the reaction cyclo[C(CH2CH3)(O)CHCHCHCHCH]* → PhEt* + O* on Mo(110) (PhEt: ethylbenzene) was studied in harmonic transition-state theory on rev-vdW-DF2 (remark: this method missed its lab check on barriers), where its log10 of the forward rate constant in s⁻¹ (200 °C) equals 12.1, its log10 of the forward rate constant in s⁻¹ (300 °C) equals 12.3, its log10 of the forward rate constant in s⁻¹ (400 °C) equals 12.4 and its log10 of the backward rate constant in s⁻¹ (300 °C, per site at unit coverages) equals -4.6. Within HSE06 ΔSCF on r2SCAN+rVV10 geometries, an N atom (bonded to H and 2 C) of gaseous N,N'-di-tert-butylacetamidine (HtBu-amd) (in the isolated-molecule limit) is found to have a core-level N 1s binding energy (from the vacuum level, calibrated to one measured line) of 404.52 eV and a core-level N 1s binding-energy shift (relative to N bonded to 3 H in gaseous NH3) of -1.00 eV. Within optB88-vdW//rev-vdW-DF2, MoO₂(NH₂)Cl_ads → MoO₂Cl_ads + NH₂_ads on Mo₂N(001) (β phase, Mo/N surface termination) (remark: this method puts whole depositions too far uphill) is found to have a reaction energy (each species adsorbed separately) of 0.78 eV. C14 Laves phase Mg₂Cu₃Si was studied in RPBE (remark: not checked against measurements), where its product ρλ of resistivity and mean free path (constant mean free path, along a) equals 21.4 ×10⁻¹⁶ Ω m², its product ρλ of resistivity and mean free path (constant mean free path, along c) equals 9.76 ×10⁻¹⁶ Ω m² and its product ρλ of resistivity and mean free path (constant mean free path, averaged over directions) equals 15.3 ×10⁻¹⁶ Ω m². Within r2SCAN meta-GGA, a +2 charged peroxide defect (self-trapped holes) in amorphous indium gallium zinc oxide (In:Ga:Zn = 10:1:1) (within a few Å of a VBM O site, initial bond lengths: O–Zn 1.87 Å, O–In 2.05 and 2.32 Å) (remark: a learned potential made the glass; not checked against measurements, and a related check on crystals missed; one site in one model) is found to have a transition level below conduction band (+2/0) of 0.99 eV and a transition level above valence band (+2/0) of 0.04 eV. Within r2SCAN ΔSCF on r2SCAN+rVV10 geometries, a C atom (in C8H10O2Ru; bonded to 2 H, C and Ru; one of 2 alike) of the adsorbed product of the step Ru(dmbd)(CO)3 → Ru(dmbd)(CO)2* + CO* (dmbd = 2,3-dimethylbutadiene) on pristine rhodium (111) substrate (adsorbed at an areal density of 1.01/nm²) (remark: its lab check passed, but had no case like this; the product may have lower forms; a charge-transfer final state, so the main line may lie higher) is found to have a core-level C 1s binding energy (from the Fermi level, calibrated to one measured line) of 283.30 eV. Within HSE06 on r2SCAN geometries, an In atom (bonded to 6 O; 3.78 Å from the defect) at interstitial H (charge +1; as a hydroxyl; nearest metals Zn at 2.3 Å, In at 2.6 Å, In at 2.8 Å, Ga at 2.8 Å and Zn at 3.3 Å) in non-crystalline In–Ga–Zn oxide with [In]:[Ga]:[Zn] = 1:1:2 (remark: such values missed their lab check, which had only other elements; a learned potential made the glass) is found to have a quadrupole coupling C_Q of ¹¹⁵In of 220 MHz. gaseous Ga(NMe2)(OH)2 was studied in PBE0-D3(BJ), where its dipole moment equals 1.92 D, its HOMO energy equals -6.44 eV, its calculated HOMO-LUMO gap equals 5.58 eV, its zero-point energy equals 286.6 kJ/mol, its standard entropy at 298 K equals 395 J/(mol K) and its harmonic wavenumber of the strongest infrared band equals 2981 cm-1.